r2SCAN predicts that Ti₁₀O₁₉ (C2/m) has an energy of formation of -3.29 eV/atom. Measurements on Ti10O19 (phase not stated) find a formation enthalpy of -8967.7 kJ/mol (298 K).
r2SCAN predicts that Rb4W4O13 (Cmcm) has an energy of formation of -2.23 eV/atom.
r2SCAN gives AgAl₄ (R3̄m) an energy of formation of -0.01 eV/atom.
r2SCAN predicts that half-Heusler TiCoSb (F4̄3m) has an energy of formation of -0.66 eV/atom.